At the DFT-r2SCAN level, cubic Sc12Co6Ge (space group Im-3, #204) shows a Js of 0.016 T and a spin polarization at the Fermi level of 16 %.
At the DFT-r2SCAN level, SrMg3Cu (space group Pm-3m) shows a Js of 0.060 T and a spin polarization at the Fermi level of 36 %.
At the r2SCAN+rVV10 level, rhombohedral Na2InNpCl6 (space group R3, #146) shows a Js of 0.17 T.
At the DFT-r2SCAN level, orthorhombic Sc7PS5 (space group Cmcm, #63) shows a Js of 0.036 T and a spin polarization at the Fermi level of 2 %.
According to DFT-r2SCAN, tetragonal Y(CO3)2 (space group I-42d, #122) has a Js of 0.11 T and a spin polarization at the Fermi level of -100 %.
According to DFT-r2SCAN, orthorhombic GdAl (space group Pbcm, #57) has a Js of 1.85 T and a spin polarization at the Fermi level of 32 %.
At the DFT-r2SCAN level, monoclinic Ag2Mn3S6 (space group C2/m, #12) shows a Js of 0.62 T and a spin polarization at the Fermi level of 100 %.
At the r2SCAN+U+rVV10 level, TlMnGe2Br8 (space group P-1) shows a Js of 0.13 T.
According to DFT-r2SCAN, monoclinic Mn7Fe3 (space group P2_1, #4) has a Js of 0.91 T and a spin polarization at the Fermi level of -17 %.
At the DFT-r2SCAN level, Hf3Co7Ni2 (space group R-3m) shows a Js of 0.65 T and a spin polarization at the Fermi level of -22 %.
According to r2SCAN+rVV10, Cs2NaNpCl6 (space group I4/m) has a Js of 0.15 T.
At the DFT-r2SCAN level, orthorhombic Hf6FeZn5 (space group Immm, #71) shows a Js of 0.017 T and a spin polarization at the Fermi level of 62 %.
At the DFT-r2SCAN level, orthorhombic Fe6CoIr5 (space group Immm, #71) shows a Js of 1.94 T and a spin polarization at the Fermi level of -78 %.
At the DFT-r2SCAN level, Cu5O4(PO4)2 (space group P21/c) shows a Js of 0.058 T and a spin polarization at the Fermi level of 80 %.
According to r2SCAN+rVV10, triclinic C9H16ClCuNO8 (space group P-1, #2) has a Js of 0.034 T.
At the r2SCAN+rVV10 level, K3Ce3TiS8 (space group R-3m) shows a Js of 0.083 T and a spin polarization at the Fermi level of 100 %.